At the PBE0-D3(BJ)/SMD//B3LYP-D4 level, the aqueous cleavage of the Si-O bond of Si(OSiH3)(OH)2-OSiH3 (a cluster model of SiO2) by water (4 further explicit waters, in pure water, associative path) (remark: this method missed its lab check) shows a largest free energy barrier at 25 °C measured from the reactants or any preceding minimum of 75.6 kJ/mol and a log10 of the per-bond transition state theory rate in s⁻¹ at 25 °C in pure H2O of -0.4.
According to r2SCAN+rVV10, the reaction O-H* + O-SiH2(NEt2)* → (O)2SiH2* + HNEt2 (later ligand exchange; following O-H* + SiH2(NEt2)2 → O-SiH2(NEt2)* + HNEt2; the grafted Si is bonded to one O of the surface) on Si(100)-(2×1) fully terminated by H–Si–Si–OH dimers, all oriented the same way along the row (computational cell spanning 1.18 nm^2) (remark: not checked against measurements; may be largely strain) has a ΔE_rxn (to separated products) of 0.26 eV, a ΔE_rxn to the adsorbed products, prior to product desorption of -0.11 eV and an energy cost of releasing the product molecule from the surface into the gas phase of 0.37 eV.
According to r2SCAN ΔSCF on r2SCAN+rVV10 geometries, a V atom (in Cl3V; bonded to 3 Cl, and to 2 O of the surface) of the adsorbed product of the step O-H* + VCl4 → O-VCl3* + HCl on α-cristobalite SiO2(101) with 4.9 single silanols per nm² (coverage 0.61 per nm²) (remark: not checked against measurements; the product may have lower forms; about the mean of a spin-split line; less sure for a transition metal in a compound) has an initial-state V 2p3/2 core-level shift vs. V bonded to O and 3 Cl in gas-phase VOCl₃ of -0.80 eV.
According to DFT-HSE06, Pt_Si in 4H-SiC (P6₃mc) (4H polytype, charge +1, spin 1/2, on the hexagonal site of Si, about Cs symmetry, nucleus: C with 4 Si at 1.87 to 1.89 Å, 4.77 Å from the atom with the most spin, mean of 2 alike) has a smallest-magnitude principal value of the ¹³C hyperfine tensor of 10.6 MHz, an intermediate-magnitude principal value of the ¹³C hyperfine tensor of 10.7 MHz, a largest-magnitude principal value of the ¹³C hyperfine tensor of 16.4 MHz and a core-polarization correction to the ¹³C Fermi-contact hyperfine coupling of -1.78 MHz.
According to HSE06-D3(BJ)//r2SCAN+rVV10, the reaction Zr(CH3)4* → Zr vacancy + Zr(CH3)4(g) at a top Zr atom (originally bonded to 6 F; already out on the surface, 6.4 Å from its lattice site) on F-terminated m-ZrO₂(1̄11) (18.0 F nm⁻²) (1.33 nm² cell of a rebuilt version of the surface) (remark: not checked against measurements; the surface has many rebuilt forms, and lower ones may exist; the surface is metastable, as it has a lower form) has a desorption energy of the etching product of 1.98 eV.
At the DFT-r2SCAN level, the (S_O + Ti_Hf) complex in baddeleyite-type HfO₂ (lowest formation energy configuration for each q) (remark: the supercell may bias an open shell's anisotropy; not checked against measurements) shows a dE_f/dε_∥ ((001) biaxial strain, tension positive, charge state -2, EF = E_VBM) of -311 meV/% and a strain derivative of the defect formation energy under uniaxial tension along [100], charge state -2, Fermi level at the VBM of -100 meV/%.
At the rev-vdW-DF2 on r2SCAN+rVV10 geometries level, the reaction Si-O + H2 → Si-H + H-O of one molecule with one Si-O bond in Si₄O₅N₂ glass (representative scissile bond of 1.63 Å, attacked Si center bearing 2 O and 2 N, departing O 2-fold coordinated by Si with a bond angle of 152°) (remark: barely checked against measurements; a learned potential made the glass; probably about 0.2 eV too low, to judge by coupled cluster on molecules; the highest of 2 saddles) shows a barrier height ΔE‡ relative to the infinitely separated molecule and glass of 2.70 eV and an activation energy Ea from the lowest-energy pre-reaction state at the bond of 2.86 eV.
At the r2SCAN+rVV10 on rev-vdW-DF2 geometries level, an ordered monolayer of the thiol C6H5F9S (R-SH → RS* + ½ H2, R = 1H,1H,2H,2H-perfluorohexyl) on bare Au(111) surface (areal density 2.75 nm⁻², 1-molecule supercell) (remark: not checked against measurements; without the herringbone reconstruction) shows a work function Φ of the uncoated substrate of 5.28 eV.
At the DFT-r2SCAN level, an O atom (bonded to 2 In and 1 Ga; 3.65 Å from the defect) at an O vacancy (charge 0; the missing O was bonded to 4 In; nearest metals In at 1.7 Å, In at 2.2 Å, In at 2.4 Å, In at 2.8 Å and In at 3.3 Å) in amorphous In-Ga oxide (In:Ga = 3:1) (remark: not checked against measurements; a learned potential made the glass; it may ionize in a larger cell; with the core hole its sign may differ) shows an initial-state contribution to the O 1s binding energy shift from the average over O atoms in the defect-free film of -0.27 eV and an O 1s BE shift (initial state only, same atom, defective minus pristine) of 0.04 eV.
At the DFT-HSE06 level, O vacancy with added F near the amorphous HfO₂/amorphous Al₂O₃ interface (1.9 Å into the a-HfO₂ from interface 1) (remark: one site in one model) shows a total spin magnetisation in charge state 0 of 1 μ_B, a nearest-neighbor distance of the F atom, to Hf, charge state 0 of 2.071 Å, an atomic charge of F in the intrinsic atomic orbital basis, charge state 0 of -0.50 e and a Hirshfeld spin moment of the Hf atom carrying the most spin, charge state 0 of 0.36 μ_B.
According to rev-vdW-DF2, Ti in place of one Si atom 0.4 Å below the Si-terminated ZrSi2(021) surface (axes c < a < b, Ti relaxes off the site) has a height of Ti relative to the top atomic plane of the clean surface of -2.13 Å, a displacement Δr of Ti from its nominal lattice site of 1.72 Å, a d_min(Ti–Si) of 2.35 Å, a d_min(Ti–Zr) of 2.89 Å, a q_Bader(Ti) of 0.77 e and a largest shift in a host atom's position of 0.49 Å.
At the r2SCAN with a full core hole level, an O atom (neighbours Zn at 2.02 Å (which has 4 O), In at 2.12 Å (5 O), Zn at 2.16 Å (5 O), In at 2.19 Å (4 O); 2.85 Å from the defect) at an O vacancy (charge 0; the missing O was bonded to 2 In and 1 Zn; nearest metals Zn at 1.6 Å, In at 1.7 Å, In at 1.8 Å, In at 3.3 Å and Zn at 3.6 Å) in non-crystalline In-Zn oxide of metal composition In:Zn = 1:2 (remark: such values missed their lab check; a learned potential made the glass) shows a ΔE_onset (O K-edge XAS, relative to the same atom without the defect) of -0.35 eV and a centre-of-gravity shift of the O K-edge absorption spectrum with respect to the same atom in the defect-free cell of -0.07 eV.
At the DFT-r2SCAN level, cleavage on the (100) plane of intermetallic Cu₃Pd (Pm3̄m) (L1₂ structure, asymmetric cut across a 1.84 Å interlayer gap, only Cu outermost on one side, Cu and Pd on the other) shows an energy per unit area to pull the two half-crystals rigidly apart by 0.15 Å of 0.097 J m⁻², an energy per unit area to pull the two half-crystals rigidly apart by 0.3 Å of 0.335 J m⁻², an energy per unit area to pull the two half-crystals rigidly apart by 0.45 Å of 0.655 J m⁻², an energy per unit area to pull the two half-crystals rigidly apart by 0.6 Å of 1.004 J m⁻², an energy per unit area to pull the two half-crystals rigidly apart by 0.8 Å of 1.462 J m⁻² and an energy per unit area to pull the two half-crystals rigidly apart by 1.05 Å of 1.969 J m⁻².
At the ωB97M-V//ωB97X-D3(BJ) level, the gas-phase oxidative addition Rh(hfac)(CO)2 + SiH2Cl2 → RhH(SiHCl2)(hfac)(CO)2 (hfac: hexafluoroacetylacetonate) shows a κ_Eckart (highest TS, 100 °C) of 1, a κ_Eckart (highest TS, 200 °C) of 1, a κ_Eckart (highest TS, 300 °C) of 1 and a κ_Eckart (highest TS, 400 °C) of 1.
At the LC-ωPBE-D3(BJ)/SMD//B3LYP-D4 level, Si–Si bond scission by NH₂O⁻ in water for the silicon model cluster SiH(SiH₃)(OH)–SiH₃ (3 additional explicit water molecules, 1 M etchant, associative mechanism) (remark: this method missed its lab check) shows a Gibbs energy ΔG of the post-reactive complex relative to the reactants at infinite separation (25 °C) of -95.1 kJ/mol.
At the ωB97M-V//ωB97X-D3(BJ) level, the gas-phase dissociative ionization e⁻ + IrCp(vtms)(CO) → Ir(vtms)(CO) + Cp⁺ + 2 e⁻ (vtms: vinyltrimethylsilane) (remark: not checked against measurements) shows a thermodynamic threshold (T = 0 K) of 12.34 eV.